Within r2SCAN+rVV10, C36H26S4 (space group P-1) is found to have a hole effective mass at 6 degrees from the crystallographic a direction of 1.6 mₑ, a hole effective mass at 6° from the c axis of 14 mₑ and a hole mass 6° off the (010) normal of 21 mₑ.
RuH2Cl6 (space group C2/c) was studied in r2SCAN+rVV10, where its effective mass of holes at 5° to the ab-plane normal equals 2.1 mₑ, its hole mass along the b-axis equals 13 mₑ and its hole effective mass at 5 degrees from the crystallographic a direction equals 14 mₑ.
ZrP2O7 (zirconium(IV) pyrophosphate) (space group Pnnm) was studied in r2SCAN, where its hole effective mass along c equals 1.6 mₑ, its hole mass along the b-axis equals 3.2 mₑ and its effective hole mass parallel to a equals 6.3 mₑ.
Within r2SCAN, Pb2ZrTiO6 (lead zirconate titanate 50/50) (space group Cm) is found to have an effective mass of holes at 4° to the ab-plane normal of 0.37 mₑ, a hole effective mass at 4 degrees from the crystallographic a direction of 0.91 mₑ and a hole mass along the b-axis of 1.1 mₑ.